DFT results

| formula | symmetry | system | functional | result |
|---|---|---|---|---|
| PdNb2S3Se3 | Cm | nanosheet, 1 ML | r²SCAN+D3(BJ) | cleavage energy Ecl 0.4 J m⁻² |
| Ba2AuCu3As4 | C222 | P substituting for As (site 1 of 3), 1 in 12 | DFT-r2SCAN | unit-cell parameter a 6.336 Å; lattice parameter b 6.347 Å; c lattice constant 10.24 Å; average distance from the dopant site to its 4 nearest neighbors 2.415 Å; atomic volume change ΔΩ/Ω0 -0.593 % |